Compound & Space group & Functional & Remark & Result \\
\hline
scandium cobalt carbide (Sc3CoC4) & Immm & r²SCAN & - & elastic constant (C11) 320 GPa; elastic constant (C12) 114 GPa; elastic constant (C13) 102 GPa; elastic constant (C22) 372 GPa; elastic constant (C23) 76.8 GPa; elastic constant (C33) 366 GPa \\
Pr2NCl3 & Ibam & r²SCAN & elastically unstable & elastic constant (C44) -4.3 GPa; elastic constant (C55) 6.4 GPa; elastic constant (C66) 33.9 GPa \\